Computed values

triclinic Ni2O(SO4)2·9H2O in P1, No. 1 was studied in r²SCAN+rVV10, where its total magnetic moment per atom equals 0.05 Bohr magnetons per atom. Within r2SCAN, InZrN in Pnma is found to have a total magnetic moment per atom of 0.00 Bohr magnetons per atom. orthorhombic PtY2O5 in Pbcn, No. 60 was studied in r2SCAN, where its total magnetic moment per atom equals 0.00 Bohr magnetons per atom. Within r2SCAN, cubic AlIr2Mn3 in Fd-3m, No. 227 is found to have a total magnetic moment per atom of 0.01 Bohr magnetons per atom.